With r²SCAN, we obtain for an O atom (bonded to 2 In and 1 Ga; 2.41 Å from the defect) at interstitial H (charge -1; as a hydroxyl; nearest metals Ga at 2.4 Å, In at 2.5 Å, In at 2.8 Å, Ga at 2.9 Å and Ga at 3.0 Å) in amorphous oxide of In and Ga in the atomic ratio 1:2 (remark: not checked against measurements; a learned potential made the glass; it may ionize in a larger cell; metals trap two of the electrons, and in HSE06 such forms are almost never as stable as charge +1; without the cell's charged background, about 0.2 eV higher per unit of positive charge; with the core hole its sign may differ) an initial-state O 1s binding-energy shift (relative to its element's mean in the defect-free film) of -0.68 eV and an initial-state O 1s binding-energy shift (relative to the same atom without the defect) of -0.26 eV.